Au3CuNi2Sn2 in Amm2, Co substituting for Cu, 1 in 4 by PBEsol => a-axis lattice constant 4.117 angstrom, b-axis length 5.649 angstrom, c 11.12 angstrom, average bond length at the dopant site (10 nearest neighbors) 2.639 angstrom, lattice volume change on a per-atom basis -0.494 %
Zr5Al2C3 in R-3m, rhombohedral by PBEsol => a-axis lattice constant 3.302 angstrom, c 51.47 angstrom
SrAgNiAs2 in I-4m2, tetragonal, biaxially strained by +2% in the (001) plane by PBEsol => a-axis lattice constant 4.340 angstrom, c 10.34 angstrom
Be4Se3S in P-43m, Br substituting for S, 1 in 4 by PBE => a-axis lattice constant 5.136 angstrom, average bond length at the dopant site (4 nearest neighbors) 2.487 angstrom, lattice volume change on a per-atom basis 1.874 %
alpha-quartz SiO2 in P3121 by PBE => a-axis lattice constant 5.018 angstrom, c 5.507 angstrom, density ρ 2.492 g/cc, mean nearest-neighbour (NN) spacing 1.624 angstrom, minimum atomic pair distance r_min 1.624 angstrom; vs experiment: a = 4.91, c = 5.4 Å (low quartz (trigonal), low-temperature form, called beta in source), density 2.65 g/cm³ (β-quartz (low-temperature, trigonal), 298 K)
In3Ga2PAs4 in Imm2 by PBE => a-axis lattice constant 4.208 angstrom, b-axis length 4.220 angstrom, c 29.92 angstrom, density ρ 5.091 g/cc, mean nearest-neighbour (NN) spacing 2.566 angstrom, minimum atomic pair distance r_min 2.462 angstrom
Ga2S2Te in I41md, tetragonal, germanium atom occupying a gallium lattice site, 1/12 substitution by r2SCAN => a-axis lattice constant 7.159 angstrom, c 10.22 angstrom, average bond length at the dopant site (4 nearest neighbors) 2.516 angstrom, lattice volume change on a per-atom basis 0.458 %
Ti3Mo3C4Si2 in P3m1, Hf substituting for Mo (site 2 of 3), 11.1% Hf by PBEsol => a-axis lattice constant 3.051 angstrom, c 17.58 angstrom, average bond length at the dopant site (3 nearest neighbors) 2.210 angstrom, lattice volume change on a per-atom basis 1.167 %
In7As6Sb in R3m, rhombohedral by PBEsol => a-axis lattice constant 4.349 angstrom, c 74.59 angstrom
C11b HfPd2, gold atom occupying a palladium lattice site, 1/18 substitution by r2SCAN => a-axis lattice constant 3.410 angstrom, c 8.699 angstrom, average bond length at the dopant site (10 nearest neighbors) 2.852 angstrom, lattice volume change on a per-atom basis 0.502 %
ZrTi5N6 in C2/m, monoclinic by PBEsol => a-axis lattice constant 13.18 angstrom, b-axis length 3.019 angstrom, c 6.042 angstrom
HfTiN2 in P4/mmm, tetragonal, oxygen atom occupying a nitrogen lattice site (next to 2 Hf and 4 Ti), 1/16 substitution by PBEsol => a-axis lattice constant 3.101 angstrom, c 4.363 angstrom, average bond length at the dopant site (6 nearest neighbors) 2.314 angstrom, lattice volume change on a per-atom basis 0.378 %
In2SiS in R3m, rhombohedral by LDA => a-axis lattice constant 4.256 angstrom, c 20.09 angstrom, density ρ 4.582 g/cc, mean nearest-neighbour (NN) spacing 2.548 angstrom, minimum atomic pair distance r_min 2.510 angstrom
Hf2TiN3 in C2/m, monoclinic by PBE => a-axis lattice constant 10.46 angstrom, b-axis length 3.158 angstrom, c 8.905 angstrom
GeBi2Sb2Te7 in P3m1, trigonal, lead atom occupying an antimony lattice site (site 2 of 2), 25% Pb doping by rev-vdW-DF2 => a-axis lattice constant 4.331 angstrom, average bond length at the dopant site (6 nearest neighbors) 3.243 angstrom, lattice volume change on a per-atom basis 0.203 %
ThNi2Ge2 in I4/mmm, tetragonal, with +0.75% equibiaxial strain parallel to (001) in the ordered crystal's frame by PBEsol => a-axis lattice constant 4.165 angstrom, c 9.531 angstrom; vs experiment: unstrained ThNi2Ge2 (ThCr2Si2 type, I4/mmm): a = 4.161, c = 9.677 Å